Calculated properties

r2SCAN+rVV10 gives the etch step (*O)2(*SiH)SiH + F2(g) → (*O)(*SiH)SiHF + *OF (F2 breaking the Si-O back bond; O inserted in two of its back bonds) on H-Si(100) surface (2×1, 1 H on each dimer atom) (supercell cross-section 1.18 nm²) a zero-point energy correction to the reaction energy relative to the separated reactants of 0.01 eV.

r2SCAN+rVV10 gives the reaction SiH2* → SiH* + H* (decomposition of an adsorbed fragment; the group's H moves to a surface Si atom that is two bonds from its site) bridging the two atoms of one dimer (Si and Si) on otherwise clean silicon (001) surface with 2×1 periodicity and a single carbon atom immediately below the reaction site (periodic surface cell, 2.36 nm²) a ΔE_ZPE of the reaction of 0.00 eV.

r2SCAN+rVV10 predicts that the reaction H* + Cl* → HCl(g) (recombinative desorption) at the two atoms of one dimer (Si-H and Ge-Cl) on otherwise clean silicon (001)-(2×1) surface (periodic surface cell, 2.36 nm²) has a change in zero-point energy on reaction to the separated products of -0.08 eV.

r2SCAN+rVV10 gives the reaction O-SiH(NMe2)2* + O → O-Si(NMe2)2* + OH (hydrogen abstraction by a radical; following O-H* + SiH(NMe2)3 → O-SiH(NMe2)2* + HNMe2; the grafted Si is bonded to one O of the surface) on α-cristobalite SiO₂(101) surface with a single-silanol density of 4.9 nm⁻² (periodic surface cell, 1.63 nm²) (remark: other bonds change too) a ZPE(separated products) − ZPE(separated reactants) of 0.01 eV.

r2SCAN+rVV10 gives the reaction SiH2Cl* + H* → SiH2* + HCl(g) (elimination from an adsorbed fragment; the group's Cl leaves with the other site's H) at neighbouring atoms of two dimers in one row (Ge-SiH2Cl and Ge-H) on hydrogen-passivated (2×1) reconstruction of the germanium (001) surface, outside the reaction site (periodic surface cell, 2.56 nm²) (remark: the path's product lies well above the lowest) a change in zero-point energy on reaction to the separated products of -0.08 eV.